Simulation summary

Co$_{7}$Ge in No. 25 by DFT (PBEsol) -> magnetic moment per atom 1.23 Bohr magnetons per atom
calcite-type ferric borate by r2SCAN+rVV10 -> magnetic moment per atom 0.00 Bohr magnetons per atom
Ta$_{2}$Mo$_{5}$Co in No. 47 by HSE06 hybrid DFT -> magnetic moment per atom 0.23 Bohr magnetons per atom
Fe2BiNbO6 in R3 by mBJ -> magnetic moment per atom 0.80 Bohr magnetons per atom
RhAgP$_{2}$O$_{8}$ in No. 12, +1% biaxial strain in the (001) plane by DFT (PBEsol) -> magnetic moment per atom 0.01 Bohr magnetons per atom
CaCo$_{2}$As$_{2}$ in No. 139 by DFT (PBEsol) -> magnetic moment per atom 0.24 Bohr magnetons per atom
CrPt$_{5}$ in No. 6, -1.2% uniaxial strain along [010] by HSE06 hybrid DFT -> magnetic moment per atom 0.00 Bohr magnetons per atom
FeAs in I41md by WC -> magnetic moment per atom 0.98 Bohr magnetons per atom
CoNi$_{12}$Cu$_{3}$ in No. 123 by HSE06 hybrid DFT -> magnetic moment per atom 0.69 Bohr magnetons per atom
WMnFeZn in No. 216, on the lattice of WMnFeAl by DFT-LDA -> magnetic moment per atom 0.17 Bohr magnetons per atom
diiron nitride (Fe$_{2}$N) in No. 162 by SCAN -> magnetic moment per atom 1.33 Bohr magnetons per atom; vs measured: Fe2N (ζ, Pbcn): saturation moment per atom = 0.033 μB
Ti3VCrN5 in R3m by HSE06 hybrid DFT -> magnetic moment per atom 0.38 Bohr magnetons per atom
Fe$_{2}$TlTe$_{3}$ in No. 63, spins up-up-down-down by MS0 -> magnetic moment per atom 0.00 Bohr magnetons per atom
RbDyO$_{2}$ in No. 166 by r2SCAN meta-GGA -> magnetic moment per atom 1.25 Bohr magnetons per atom
FeAg$_{3}$F$_{7}$ in No. 65, +1.8% shear strain between [100] and [001] by WC -> magnetic moment per atom 0.36 Bohr magnetons per atom
ScTa$_{4}$Fe$_{5}$ in No. 123 by TPSS -> magnetic moment per atom 0.30 Bohr magnetons per atom
FeCo$_{2}$Rh in No. 119 by v2-sregTM -> magnetic moment per atom 1.72 Bohr magnetons per atom
CdCrSi$_{4}$O$_{10}$ in No. 130, on the lattice of MgCrSi4O10 by vdW-DF-cx -> magnetic moment per atom 0.25 Bohr magnetons per atom
wolframite-type NiMoO4 in P2/c, at 10 GPa by HSE06 hybrid DFT -> magnetic moment per atom 0.33 Bohr magnetons per atom
CaRuPb$_{2}$O$_{6}$ in No. 148, +1.5% uniaxial strain along [1-100] by r2SCAN+rVV10 -> magnetic moment per atom 0.20 Bohr magnetons per atom
Nb$_{4}$CrFe$_{3}$ in No. 123 by r2SCAN meta-GGA -> magnetic moment per atom 0.51 Bohr magnetons per atom
UPdSn in No. 194 by DFT (PBEsol) -> magnetic moment per atom 0.91 Bohr magnetons per atom
Cd$_{3}$MnTe$_{4}$ in No. 160, spins ferromagnetic by SCAN -> magnetic moment per atom 0.62 Bohr magnetons per atom
RhPtNiGa in No. 216 by HSE06 hybrid DFT -> magnetic moment per atom 0.33 Bohr magnetons per atom